DFT results

At the DFT-r2SCAN level, V₁₂RhAl₃ in Pmmm, orthorhombic shows a 3d-projected electron count per V site in the occupied bands of 4.0, a V 3d-band center vs. EF (occupied states) of -1.49 eV, a 4d-projected electron count per Rh site in the occupied bands of 8.2, a Rh 4d-band center vs. EF (occupied states) of -3.76 eV, a 3p-projected electron count per Al site in the occupied bands of 2.6 and an Al 3p-band center vs. EF (occupied states) of -2.68 eV.
According to DFT-r2SCAN, Y3Pd12Ga in P4/mmm has a 4p-projected electron count per Ga site in the occupied bands of 1.9 and a Ga 4p-band center vs. EF (occupied states) of -3.90 eV.
According to DFT-r2SCAN, CaZn₂Al₅ in Immm, orthorhombic has a 3d-projected electron count per Zn site in the occupied bands of 9.9, a Zn 3d-band center vs. EF (occupied states) of -8.41 eV, a 3p-projected electron count per Al site in the occupied bands of 2.5 and an Al 3p-band center vs. EF (occupied states) of -4.09 eV.
According to DFT-r2SCAN, Au₅GaSn in P4/mmm, tetragonal has a 5d-projected electron count per Au site in the occupied bands of 9.7, an Au 5d-band center vs. EF (occupied states) of -4.58 eV, a 4s-projected electron count per Ga site in the occupied bands of 1.3, a Ga 4s-band center vs. EF (occupied states) of -7.34 eV, a 4p-projected electron count per Ga site in the occupied bands of 2.5 and a Ga 4p-band center vs. EF (occupied states) of -4.22 eV.
At the r2SCAN+U level, A-site-ordered perovskite LaCu₃Fe₄O₁₂ shows a 3d-projected electron count per Fe site in the occupied bands of 5.6, an occupied Fe 3d band center relative to the valence band maximum of -5.58 eV, a 2p-projected electron count per O site in the occupied bands of 5.0 and an occupied O 2p band center relative to the valence band maximum of -2.93 eV.
According to r2SCAN+rVV10, C₁₁H₁₃N₅O₆ in P-1, triclinic has a 2p-projected electron count per N site in the occupied bands of 2.8 and an occupied N 2p band center relative to the valence band maximum of -6.86 eV.
At the DFT-r2SCAN level, AmS2 in P21/c shows a 6d-projected electron count per Am site in the occupied bands of 1.9, a 5f-projected electron count per Am site in the occupied bands of 6.5, an Am 5f-band center vs. EF (occupied states) of -0.72 eV, a 3p-projected electron count per S site in the occupied bands of 4.3 and a S 3p-band center vs. EF (occupied states) of -3.06 eV.
According to DFT-r2SCAN, LaNi₂ in P6/mmm, hexagonal has a 5d-projected electron count per La site in the occupied bands of 2.3, a La 5d-band center vs. EF (occupied states) of -2.49 eV, a 4f-projected electron count per La site in the occupied bands of 0.2, a La 4f-band center vs. EF (occupied states) of -1.83 eV, a 3d-projected electron count per Ni site in the occupied bands of 8.9 and a Ni 3d-band center vs. EF (occupied states) of -2.00 eV.